Simulation summary

| compound | case | theory | remark | energy barrier from the adsorbed state [eV] | transition-state energy relative to the separated reactants [eV] | reverse barrier from the adsorbed products [eV] | overall barrier height with desorption, max(E_j − E_i) for state j after state i [eV] |
|---|---|---|---|---|---|---|---|
| amorphous SiO2 with 4.1×10¹⁴ F atoms/cm² | ligand transfer F* + Zn(CH3)2 → CH3* + ZnF(CH3), which hands CH3 to a top Si atom (originally bonded to 3 O and 1 F), A = 1.45 nm² per surface cell | ωB97M-V//r²SCAN+rVV10 | r2SCAN+rVV10 missed its lab check on barriers; one patch of a glass that a learned potential made; the surface is metastable, as it has a lower form | 1.54 | 1.14 | 1.31 | 1.54 |